Calculated properties

HSE06 ΔSCF on r²SCAN+rVV10 geometries run on bare monoclinic HfO2(001), surface Hf atom (bonded to 4 O, and to O of the adsorbate; 0.9 Å below the adsorbate-free surface's top heavy atom) beside intact adsorbed H2O2, coverage 0.95 per nm² (remark: its lab check passed, but had no case like this; the surface is metastable, as it has a lower form; its calibration, in a metal, may not carry over; at best metastable, as a reacted form is lower; a bond of the surface opens; less sure for a transition metal in a compound) finished: Hf 4f7/2 binding energy (referenced to the vacuum level of the adsorbate-free surface, calibrated to one measured line) = 22.36 eV